a-Ga-Zn-O (cation ratio Ga:Zn = 1:1), O atom (bonded to 3 Ga at 1.89 to 1.94 Å), defect-free, quenched sample 8; r²SCAN (remark: such values missed their lab check; a learned potential made the glass); ¹⁷O C_Q 6.25 MHz; electric field gradient asymmetry parameter 0.60
glassy In2O3, O atom (bonded to 4 In; 2.53 Å from the defect) at an O vacancy with one H 3.3 Å away (charge -1; as H on metal; the missing O was bonded to 3 In; the metals nearest to the vacant site are In at 1.4 Å, In at 1.9 Å, In at 2.3 Å, In at 3.1 Å and In at 3.8 Å); HSE06 on r2SCAN geometries (remark: such values missed their lab check; a learned potential made the glass; metals trap two of the electrons, and in HSE06 such forms are almost never as stable as charge +1); ¹⁷O C_Q 0.74 MHz
amorphous 1:2:1 indium-gallium-zinc oxide, O atom (bonded to 2 Ga and 1 Zn; 2.65 Å from the defect) at an O vacancy (charge 0; the missing O was bonded to 2 Ga and 2 Zn; nearest metals Ga at 1.3 Å, Zn at 1.8 Å, Zn at 2.0 Å, Ga at 2.4 Å and Ga at 3.2 Å); HSE06 on r2SCAN geometries (remark: such values missed their lab check; a learned potential made the glass; includes a lasting rearrangement of the glass); ¹⁷O C_Q 5.89 MHz
amorphous In-Zn oxide (In:Zn = 1:2), O atom (bonded to 1 In and 3 Zn; 2.65 Å from the defect) at an O vacancy holding one H (charge -1; as H on metal; the missing O was bonded to 5 Zn; nearest metals Zn at 1.8 Å, Zn at 1.9 Å, Zn at 2.1 Å, Zn at 2.2 Å and Zn at 2.3 Å); LAK on r2SCAN geometries (remark: such values missed their lab check; a learned potential made the glass; it may ionize in a larger cell; metals trap two of the electrons, and in HSE06 such forms are almost never as stable as charge +1); ¹⁷O C_Q 1.84 MHz
amorphous 4:1:1 indium-gallium-zinc oxide, O atom (bonded to 1 In and 2 Zn; 2.96 Å from the defect) at an O vacancy holding one H (charge -1; as H on metal; the missing O was bonded to 3 In and 1 Zn; nearest metals In at 1.9 Å, Zn at 2.2 Å, In at 2.3 Å, In at 2.5 Å and Ga at 3.2 Å); HSE06 on r2SCAN geometries (remark: such values missed their lab check; a learned potential made the glass; it may ionize in a larger cell; metals trap two of the electrons, and in HSE06 such forms are almost never as stable as charge +1); ¹⁷O C_Q 4.78 MHz
amorphous 2:1:3 indium-gallium-zinc oxide, O atom (bonded to 1 In, 1 Ga and 1 Zn; 2.62 Å from the defect) at an O vacancy with one H 3.6 Å away (charge -1; as H on metal; the missing O was bonded to 1 In, 2 Ga and 1 Zn; the metals nearest to the vacant site are Ga at 1.3 Å, In at 1.7 Å, Zn at 2.7 Å, Ga at 3.1 Å and Zn at 3.3 Å); LAK on r2SCAN geometries (remark: such values missed their lab check; a learned potential made the glass; metals trap two of the electrons, and in HSE06 such forms are almost never as stable as charge +1); ¹⁷O C_Q 4.36 MHz
amorphous In-Ga oxide (In:Ga = 2:1), O atom (bonded to 2 In and 2 Ga; 2.72 Å from the defect) at an O vacancy (charge 0; the missing O was bonded to 2 In and 2 Ga; nearest metals Ga at 1.6 Å, In at 2.1 Å, Ga at 2.2 Å, In at 2.4 Å and Ga at 3.4 Å); HSE06 on r2SCAN geometries (remark: such values missed their lab check; a learned potential made the glass; the structure isn't a minimum in HSE06); ¹⁷O C_Q 4.65 MHz
amorphous In-Ga-Zn oxide (In:Ga:Zn = 1:1:2), O atom (bonded to 2 In and 1 Ga; 3.06 Å from the defect) at interstitial H (charge -1; as H on metal; nearest metals Zn at 1.7 Å, In at 2.0 Å, In at 2.8 Å, Zn at 3.1 Å and Ga at 3.4 Å); HSE06 on r2SCAN geometries (remark: such values missed their lab check; a learned potential made the glass; usually not the lowest form at this charge); ¹⁷O C_Q 5.38 MHz
a-In-Zn-O (cation ratio In:Zn = 1:5), O atom (bonded to 4 Zn; 2.84 Å from the defect) at an O vacancy holding one H (charge -1; as H on metal; the missing O was bonded to 4 Zn; nearest metals Zn at 1.7 Å, Zn at 1.8 Å, Zn at 1.9 Å, Zn at 2.1 Å and Zn at 3.2 Å); LAK on r2SCAN geometries (remark: such values missed their lab check; a learned potential made the glass; it may ionize in a larger cell; metals trap two of the electrons, and in HSE06 such forms are almost never as stable as charge +1); ¹⁷O C_Q -2.97 MHz
a-In-Zn-O (cation ratio In:Zn = 2:1), O atom (bonded to 2 In and 2 Zn; 3.83 Å from the defect) at an O vacancy (charge +2; the missing O was bonded to 1 In and 3 Zn; nearest metals Zn at 1.8 Å, Zn at 2.0 Å, In at 2.7 Å, Zn at 2.7 Å and In at 3.3 Å); r²SCAN (remark: such values missed their lab check; a learned potential made the glass); ¹⁷O C_Q -2.85 MHz; electric field gradient asymmetry parameter 0.57
a-Ga-Zn-O (cation ratio Ga:Zn = 5:1), O atom (bonded to 3 Ga; 3.23 Å from the defect) at an O vacancy (charge 0; the missing O was bonded to 3 Ga; nearest metals Ga at 1.6 Å, Ga at 1.6 Å, Ga at 2.9 Å, Zn at 3.7 Å and Ga at 3.7 Å); HSE06 on r2SCAN geometries (remark: such values missed their lab check; a learned potential made the glass); ¹⁷O C_Q 5.85 MHz
amorphous 5:1:3 indium-gallium-zinc oxide, O atom (bonded to 2 In, 1 Ga and 1 Zn at 1.86 to 2.29 Å), defect-free, quenched sample 6; HSE06 on r2SCAN geometries (remark: such values missed their lab check; a learned potential made the glass; the sign means little, as η is near 1); ¹⁷O C_Q -2.78 MHz
amorphous 3:2:1 indium-gallium-zinc oxide, O atom (bonded to 1 In and 2 Ga; 3.09 Å from the defect) at an O vacancy holding one H (charge +1; as H on metal; the missing O was bonded to 2 In, 1 Ga and 1 Zn; nearest metals Ga at 1.9 Å, Zn at 2.1 Å, In at 2.3 Å, In at 2.7 Å and In at 3.2 Å); HSE06 on r2SCAN geometries (remark: such values missed their lab check; a learned potential made the glass); ¹⁷O C_Q 6.19 MHz
a-In-Ga-O (cation ratio In:Ga = 1:1), O atom (bonded to 1 In and 2 Ga; 2.73 Å from the defect) at interstitial H (charge -1; as a hydroxyl; nearest metals In at 2.4 Å, Ga at 2.4 Å, Ga at 2.5 Å, Ga at 2.8 Å and Ga at 3.1 Å); LAK on r2SCAN geometries (remark: such values missed their lab check; a learned potential made the glass; it may ionize in a larger cell; metals trap two of the electrons, and in HSE06 such forms are almost never as stable as charge +1); ¹⁷O C_Q 3.55 MHz
a-Ga-Zn-O (cation ratio Ga:Zn = 1:5), O atom (bonded to 1 Ga and 2 Zn; 2.87 Å from the defect) at an O vacancy (charge +2; the missing O was bonded to 2 Ga and 1 Zn; nearest metals Ga at 2.1 Å, Zn at 2.6 Å, Zn at 3.0 Å, Ga at 3.3 Å and Zn at 3.4 Å); LAK on r2SCAN geometries (remark: such values missed their lab check; a learned potential made the glass); ¹⁷O C_Q 5.38 MHz
amorphous 5:1:6 indium-gallium-zinc oxide, O atom (bonded to 1 In and 3 Zn; 2.94 Å from the defect) at an O vacancy with one H 3.7 Å away (charge -1; as H on metal; the missing O was bonded to 2 In and 2 Zn; the metals nearest to the vacant site are Zn at 1.8 Å, In at 2.0 Å, Zn at 2.3 Å, In at 2.7 Å and In at 3.4 Å); HSE06 on r2SCAN geometries (remark: such values missed their lab check; a learned potential made the glass; it may ionize in a larger cell; metals trap two of the electrons, and in HSE06 such forms are almost never as stable as charge +1); ¹⁷O C_Q -2.09 MHz